First-principles data

DFT (PBEsol) predicts that tetragonal ordered CsMg0.5Cd0.5As in P-4m2 has an elastic constant C13 of 12.00 GPa, an elastic constant C33 of 24.29 GPa, an elastic constant C44 of 11.61 GPa, a Poisson's ratio (Hill average) of 0.206, a longitudinal speed of sound in a polycrystal of 2.873 km/s and a transverse speed of sound in a polycrystal of 1.748 km/s.
DFT (LDA) predicts that tetragonal Be2CuInTe4 in I-42m has an elastic constant C13 of 46.46 GPa, an elastic constant C33 of 87.36 GPa, an elastic constant C44 of 39.27 GPa, a Poisson's ratio (Hill average) of 0.286, a longitudinal speed of sound in a polycrystal of 4.107 km/s and a transverse speed of sound in a polycrystal of 2.248 km/s.
DFT (PBEsol) gives CaMg2P2 in P-3m1 an elastic constant C13 of 30.51 GPa, an elastic constant C33 of 99.11 GPa, an elastic constant C44 of 48.76 GPa, a Poisson's ratio (Hill average) of 0.209, a longitudinal speed of sound in a polycrystal of 7.072 km/s and a transverse speed of sound in a polycrystal of 4.290 km/s.
hybrid DFT (HSE06) gives tetragonal BaSr2Ga in P4/mmm an elastic constant C13 of 8.94 GPa, an elastic constant C33 of 25.35 GPa, an elastic constant C44 of 9.27 GPa, a Poisson's ratio (Hill average) of 0.224, a longitudinal speed of sound in a polycrystal of 2.843 km/s and a transverse speed of sound in a polycrystal of 1.695 km/s.
DFT (PBEsol) gives Al7PAs4Sb2 in R3m an elastic constant C13 of 35.78 GPa, an elastic constant C33 of 132.5 GPa, an elastic constant C44 of 31.49 GPa, a Poisson's ratio (Hill average) of 0.271, a Vickers hardness (empirical estimate) of 5.471 GPa and a longitudinal speed of sound in a polycrystal of 5.548 km/s.
DFT (PBEsol) gives Ga2AlBN4 in P-42m an elastic constant C13 of 167.5 GPa, an elastic constant C33 of 332.1 GPa, an elastic constant C44 of 188.2 GPa, a Poisson's ratio (Hill average) of 0.242, a Vickers hardness (empirical estimate) of 21.25 GPa and a longitudinal speed of sound in a polycrystal of 9.047 km/s.
rVV10 gives Ge6SSeTe4 in P3m1 an elastic constant C13 of 22.01 GPa, an elastic constant C33 of 36.55 GPa, an elastic constant C44 of 20.50 GPa and a Poisson's ratio (Hill average) of 0.272.
rev-vdW-DF2 predicts that hexagonal Ca3SeC3 in P-6m2 has an elastic constant C13 of 19.27 GPa, an elastic constant C33 of 131.3 GPa, an elastic constant C44 of 25.13 GPa, a Poisson's ratio (Hill average) of 0.285, a longitudinal speed of sound in a polycrystal of 5.913 km/s and a transverse speed of sound in a polycrystal of 3.241 km/s.
DFT (PBEsol) gives Li2NaAuO in P4/mmm an elastic constant C13 of 19.43 GPa, an elastic constant C33 of 82.96 GPa, an elastic constant C44 of 22.97 GPa, a Poisson's ratio (Hill average) of 0.259, a longitudinal speed of sound in a polycrystal of 3.776 km/s and a transverse speed of sound in a polycrystal of 2.153 km/s.
DFT (PBEsol) predicts that HgBe4STe4 in R3m has an elastic constant C13 of 32.56 GPa, an elastic constant C33 of 134.1 GPa, an elastic constant C44 of 26.05 GPa, a Poisson's ratio (Hill average) of 0.282, a longitudinal speed of sound in a polycrystal of 4.114 km/s and a transverse speed of sound in a polycrystal of 2.268 km/s.
DFT (PBEsol) gives trigonal Be3Zn5S8 in P3m1 an elastic constant C13 of 48.41 GPa, an elastic constant C33 of 174.5 GPa, an elastic constant C44 of 35.60 GPa, a Poisson's ratio (Hill average) of 0.291, a longitudinal speed of sound in a polycrystal of 6.155 km/s and a transverse speed of sound in a polycrystal of 3.342 km/s.
DFT (PBEsol) gives rhombohedral SrMgNiGa in R3m an elastic constant C13 of 25.76 GPa, an elastic constant C33 of 43.09 GPa, an elastic constant C44 of 20.27 GPa, a Drude plasma energy (mean over directions) of 4.437 eV, a Drude plasma energy (in the basal plane) of 5.188 eV and a Drude plasma energy (along c) of 2.284 eV.
HSE12s gives tetragonal MoPt2Ag in P4/mmm an elastic constant C13 of 148.7 GPa, an elastic constant C33 of 271.9 GPa, an elastic constant C44 of 91.62 GPa, a Poisson's ratio (Hill average) of 0.304, a longitudinal speed of sound in a polycrystal of 4.496 km/s and a transverse speed of sound in a polycrystal of 2.385 km/s.
DFT (PBEsol) predicts that trigonal ordered Mg0.5Hg0.25Zn0.25Te in P3m1 has an elastic constant C13 of 27.22 GPa, an elastic constant C33 of 69.68 GPa, an elastic constant C44 of 11.21 GPa, a Poisson's ratio (Hill average) of 0.345, a longitudinal speed of sound in a polycrystal of 3.317 km/s and a transverse speed of sound in a polycrystal of 1.611 km/s.
DFT (PBEsol) gives tetragonal ordered BeGe0.5Si0.5P2 in I-4 an elastic constant C13 of 60.04 GPa, an elastic constant C33 of 163.6 GPa, an elastic constant C44 of 82.10 GPa, a Poisson's ratio (Hill average) of 0.209, a longitudinal speed of sound in a polycrystal of 7.851 km/s and a transverse speed of sound in a polycrystal of 4.762 km/s.
rVV10 predicts that hexagonal SnZnS2 in P63mc has an elastic constant C13 of 20.31 GPa, an elastic constant C33 of 63.85 GPa, an elastic constant C44 of 10.11 GPa and a Poisson's ratio (Hill average) of 0.324.
DFT (PBEsol) predicts that rhombohedral Na2MgSnBr6 in R3 has an elastic constant C13 of 19.84 GPa, an elastic constant C33 of 35.08 GPa, an elastic constant C44 of 11.81 GPa, a Poisson's ratio (Hill average) of 0.334, a longitudinal speed of sound in a polycrystal of 3.130 km/s and a transverse speed of sound in a polycrystal of 1.561 km/s.
DFT (PBEsol) predicts that hexagonal RbBaAs in P63/mmc has an elastic constant C13 of 13.61 GPa, an elastic constant C33 of 43.61 GPa, an elastic constant C44 of 22.96 GPa, a Poisson's ratio (Hill average) of 0.231, a longitudinal speed of sound in a polycrystal of 3.245 km/s and a transverse speed of sound in a polycrystal of 1.920 km/s.
DFT (PBEsol) gives tetragonal ZrPtPdZn in I-4m2 an elastic constant C13 of 161.9 GPa, an elastic constant C33 of 263.8 GPa, an elastic constant C44 of 67.94 GPa, a Drude plasma energy (mean over directions) of 2.101 eV, a Drude plasma energy (in the basal plane) of 2.453 eV and a resistivity times mean free path, ρλ (mean over directions) of 43.29 10⁻¹⁶ Ω m².
optPBE-vdW predicts that tetragonal GaBP2 in P-4m2 has an elastic constant C13 of 61.82 GPa, an elastic constant C33 of 212.1 GPa, an elastic constant C44 of 95.34 GPa, a Poisson's ratio (Hill average) of 0.195, a Vickers hardness (empirical estimate) of 12.20 GPa and a longitudinal speed of sound in a polycrystal of 7.617 km/s.
DFT (PBEsol) gives rhombohedral Rb4MgP2 in R-3m an elastic constant C13 of 7.23 GPa, an elastic constant C33 of 34.51 GPa, an elastic constant C44 of 4.64 GPa, a Poisson's ratio (Hill average) of 0.303, a longitudinal speed of sound in a polycrystal of 3.064 km/s and a transverse speed of sound in a polycrystal of 1.628 km/s.
DFT (PBEsol) gives tetragonal LiLa2AgO2Se2 in P-4m2 an elastic constant C13 of 47.65 GPa, an elastic constant C33 of 88.15 GPa, an elastic constant C44 of 34.30 GPa, a Poisson's ratio (Hill average) of 0.275, a longitudinal speed of sound in a polycrystal of 4.353 km/s and a transverse speed of sound in a polycrystal of 2.427 km/s.
HSE12 predicts that tetragonal CsNa4CuO2Se in P4/mmm has an elastic constant C13 of 13.46 GPa, an elastic constant C33 of 85.72 GPa, an elastic constant C44 of 5.98 GPa and a Poisson's ratio (Hill average) of 0.323.
DFT (PBEsol) gives SrAg2S2 in I41/amd an elastic constant C13 of 32.03 GPa, an elastic constant C33 of 125.1 GPa, an elastic constant C44 of 11.67 GPa, a Poisson's ratio (Hill average) of 0.327, a longitudinal speed of sound in a polycrystal of 3.560 km/s and a transverse speed of sound in a polycrystal of 1.803 km/s.